First-principles data

DFT (r2SCAN) predicts that ZnPb3STe2Se (Pm, monoclinic) (uniaxial [001] strain of +2.4%) has an E_strain of 1.440 meV atom⁻¹ and a uniaxial tensile stress (negative in compression) of 0.599 GPa.
DFT (r2SCAN) gives AlGa2InO6 (R-3, rhombohedral) ((0001) plane strained biaxially by -0.75%) an E_strain of 1.938 meV atom⁻¹ and a mean biaxial stress (tension positive) of -3.977 GPa.
SevenNet-0 (machine-learned potential) predicts that HgAg2GeS3Te (Cm, monoclinic) ((001) plane strained biaxially by -1.5%) has an E_strain of 1.046 meV atom⁻¹ and a mean biaxial stress (tension positive) of -0.436 GPa.
DFT (r2SCAN) predicts that ZnBaO2 (Cmcm, orthorhombic) (under biaxial strain of -1.5% in the (001) plane, other dimensions fixed) has an E_strain of 6.468 meV atom⁻¹ and a mean biaxial stress (tension positive) of -4.395 GPa.
PET-OMat-S (machine-learned potential) predicts that Hg4CdSe3Te2 (Imm2, orthorhombic) ((001) plane strained biaxially by +1.6%) has an E_strain of 1.860 meV atom⁻¹ and a mean biaxial stress (tension positive) of 0.558 GPa.
DFT (r2SCAN) gives NbTaIn2O8 (P2, monoclinic) ((010) plane strained biaxially by +1.5%) an E_strain of 5.068 meV atom⁻¹ and a mean biaxial stress (tension positive) of 4.453 GPa.
rVV10 predicts that ZrS3 (P21/m) (+3% uniaxial strain along [010], other dimensions held) has an E_strain of 8.213 meV atom⁻¹ and a uniaxial tensile stress (negative in compression) of 3.983 GPa.
DFT (r2SCAN) gives galena (PbS) (Fm-3m, cubic) (+1% uniaxial deformation along [110], cell otherwise fixed) an E_strain of 0.801 meV atom⁻¹ and a uniaxial tensile stress (negative in compression) of 0.957 GPa.